First-principles data

- Ti2ZrN3 in Immm, #71: DFT (PBE) density of states N(E) averaged over approximately EF ± 0.2 eV 0.401 states/eV per atom
- ordered Zr0.5Ti0.5N in P4/mmm, #123: DFT (PBEsol) density of states N(E) averaged over approximately EF ± 0.2 eV 0.424 states/eV per atom, Fermi velocity averaged over the Fermi surface 7.204 10⁵ m/s
- NbTiSi2 (010) in Immm, #71, 6.7 Å thick: rev-vdW-DF2 density of states N(E) averaged over approximately EF ± 0.2 eV 0.768 states/eV per atom
- CdAg2 (001) in Immm, #71, 9.0 Å thick: vdW-DF-cx density of states N(E) averaged over approximately EF ± 0.2 eV 0.280 states/eV per atom
- PtNiAl2 in Pmn21: DFT (PBEsol) density of states N(E) averaged over approximately EF ± 0.2 eV 0.351 states/eV per atom
- Ti in P6/mmm, (10-10) surface, 14.5 Å film: WC density of states N(E) averaged over approximately EF ± 0.2 eV 1.216 states/eV per atom
- AgCo, thin film exposing the (11-20) face, ~8 Å thick, outermost Ag replaced by Pd: DFT (PBEsol) density of states N(E) averaged over approximately EF ± 0.2 eV 1.121 states/eV per atom, degree of spin polarisation around EF -77.46 %, maximum site-projected spin moment 1.924 μ_B
- Cu2PdPt (010) in C2/m, #12, 8.2 Å thick: DFT (PBE) density of states N(E) averaged over approximately EF ± 0.2 eV 0.805 states/eV per atom
- rutile VO2 in P42/mnm, (001) surface, 5.6 Å film: DFT-LDA density of states N(E) averaged over approximately EF ± 0.2 eV 0.644 states/eV per atom, degree of spin polarisation around EF 48.11 %, maximum site-projected spin moment 0.958 μ_B
- In5Mg (10-10) in P-62m, #189, 10.1 Å thick: AM05 density of states N(E) averaged over approximately EF ± 0.2 eV 0.470 states/eV per atom
- PdPtSi2 in Pmn21, #31: r2SCAN meta-GGA density of states N(E) averaged over approximately EF ± 0.2 eV 0.255 states/eV per atom
- Ti2Hf, thin film exposing the (100) face, ≈7-Å-thick layer, film plane {111} in the underlying cubic frame, outermost Ti exchanged for Nb: DFT (PBEsol) density of states N(E) averaged over approximately EF ± 0.2 eV 1.509 states/eV per atom
- NbTaCN (100) in Imm2, #44, 6.0 Å thick: DFT (PBEsol) density of states N(E) averaged over approximately EF ± 0.2 eV 0.612 states/eV per atom
- CaF2-type NiSi2 (111), 9.4 Å thick: LDA (VWN) density of states N(E) averaged over approximately EF ± 0.2 eV 0.329 states/eV per atom
- lonsdaleite-type Sn: DFT (PBEsol) density of states N(E) averaged over approximately EF ± 0.2 eV 0.051 states/eV per atom
- WSiC2 (11-20) in R3m, #160, 9.3 Å thick: WC density of states N(E) averaged over approximately EF ± 0.2 eV 0.401 states/eV per atom